the homogeneous gas-phase protolytic reaction between WH<sub>3</sub>F<sub>3</sub> and H<sub>2</sub> producing WH<sub>4</sub>F<sub>2</sub> and HF was studied in PBE0-D3(BJ)//ωB97X-D3(BJ) (remark: the same calculation in ωB97M-V missed its lab check on transition metals' reaction enthalpies), where its enthalpy change of the reaction at 298 K equals 100.6 kJ/mol.

Within PBE0-D3(BJ)//ωB97X-D3(BJ), the gas-phase protolysis RuF5 + (CH3)2NNH2 → Ru(CH3N(CH3)NH)F4 + HF (remark: the same calculation in ωB97M-V missed its lab check on transition metals' reaction enthalpies; spin-contaminated; a ground state's spin is unsure) is found to have an enthalpy change of the reaction at 298 K of -194.8 kJ/mol.

the gas-phase protolysis SiH(N(CH3)2)3 + HCl → SiHCl(N(CH3)2)2 + HN(CH3)2 was studied in PW6B95-D3(BJ)//ωB97X-D3(BJ), where its enthalpy change of the reaction at 298 K equals -46.2 kJ/mol.

Rh(Me-amd)(CO) + HF → RhH(Me-amd)F(CO) (oxidative addition, gas phase) (Me-amd: N,N'-dimethylacetamidinate) was studied in r2SCAN-D4//ωB97X-D3(BJ) (remark: the same calculation in ωB97M-V missed its lab check on transition metals' reaction enthalpies), where its enthalpy change of the reaction at 298 K equals -90.4 kJ/mol.

the abstraction Zn(C<sub>2</sub>H<sub>5</sub>)<sub>2</sub>(g) + O(g) → Zn(CH<sub>3</sub>CH)(C<sub>2</sub>H<sub>5</sub>)(g) + OH(g) was studied in PBE0-D3(BJ)//ωB97X-D3(BJ), where its enthalpy change of the reaction at 298 K equals -39.4 kJ/mol.

the gas-phase reaction Mo(cyclo[CH2CHCHCHCHCHCH])(CO)2 + Si(CH3)(OSiH3)3 → Mo(cyclo[CH2CHCHCHCHCHCH])(Si(OSiH3)3)(CH3)(CO)2 (second reactant: a molecular model of a methyl; surface modeled: a low-k organosilicate) was studied in r2SCAN-D4//ωB97X-D3(BJ) (remark: not checked against measurements; the path may end in a higher isomer of the product), where its enthalpy change of the reaction at 298 K equals -19.5 kJ/mol.

the gas-phase protolysis Ir(CH2CHCHCH2)Cp + N2H4 → Ir(CH2CHCHCH2)(NH2NH) + CpH was studied in r2SCAN-D4//ωB97X-D3(BJ) (remark: the same calculation in ωB97M-V missed its lab check on transition metals' reaction enthalpies), where its enthalpy change of the reaction at 298 K equals 133.2 kJ/mol.

the ligand-exchange pathway from CuI + AlH(CH<sub>3</sub>)<sub>2</sub> to CuH + Al(CH<sub>3</sub>)<sub>2</sub>I in the gas phase was studied in r2SCAN-D4//ωB97X-D3(BJ) (remark: not checked against measurements), where its enthalpy change of the reaction at 298 K equals -8.9 kJ/mol.

Within CCSD(T)//ωB97X-D3(BJ), the gas-phase protolysis MoCl4 + HBr → MoBrCl3 + HCl (remark: the same calculation in ωB97M-V missed its lab check on transition metals' reaction enthalpies) is found to have an enthalpy change of the reaction at 298 K of -10.5 kJ/mol.

Within PBE0-D3(BJ)//ωB97X-D3(BJ), the ligand-exchange pathway from Ta(CH<sub>3</sub>)<sub>3</sub>Cl<sub>2</sub> + GeH<sub>4</sub> to TaH(CH<sub>3</sub>)<sub>3</sub>Cl + GeH<sub>3</sub>Cl in the gas phase (remark: not checked against measurements) is found to have an enthalpy change of the reaction at 298 K of 115.1 kJ/mol.

the gas-phase ligand exchange Sb(N(CH3)2)3 + AlCl3 → Sb(N(CH3)2)2Cl + Al(N(CH3)2)Cl2 was studied in PBE0-D3(BJ)//ωB97X-D3(BJ) (remark: not checked against measurements), where its enthalpy change of the reaction at 298 K equals -33.6 kJ/mol.

the gas-phase reaction between WCl<sub>5</sub> and GeH<sub>3</sub> yielding WCl<sub>4</sub> and GeH<sub>3</sub>Cl by abstraction was studied in PBE0-D3(BJ)//ωB97X-D3(BJ) (remark: the same calculation in ωB97M-V missed its lab check on transition metals' reaction enthalpies; strong spin-orbit coupling is left out), where its enthalpy change of the reaction at 298 K equals -147.5 kJ/mol.

Within PW6B95-D3(BJ)//ωB97X-D3(BJ), the gas-phase protolysis Sc(Me-amd)Cp2 + N2H4 → Sc(Me-amd)(NH2NH)Cp + CpH (Me-amd: N,N'-dimethylacetamidinate) (remark: the same calculation in ωB97M-V missed its lab check on transition metals' reaction enthalpies) is found to have an enthalpy change of the reaction at 298 K of 70.3 kJ/mol.

the homogeneous gas reaction Si(CH<sub>3</sub>)<sub>4</sub> + SiHCl → CH<sub>3</sub>SiHClSi(CH<sub>3</sub>)<sub>2</sub>CH<sub>3</sub> (bond insertion) was studied in PW6B95-D3(BJ)//ωB97X-D3(BJ), where its enthalpy change of the reaction at 298 K equals -191.0 kJ/mol.

Within CCSD(T)//ωB97X-D3(BJ), the ligand-exchange pathway from TiH<sub>3</sub>F + AlH<sub>3</sub> to TiH<sub>4</sub> + AlH<sub>2</sub>F in the gas phase (remark: not checked against measurements) is found to have an enthalpy change of the reaction at 298 K of 55.8 kJ/mol.

the ligand-exchange pathway from WCl<sub>5</sub> + GeH<sub>4</sub> to WHCl<sub>4</sub> + GeH<sub>3</sub>Cl in the gas phase was studied in PBE0-D3(BJ)//ωB97X-D3(BJ) (remark: not checked against measurements; strong spin-orbit coupling is left out), where its enthalpy change of the reaction at 298 K equals 19.2 kJ/mol.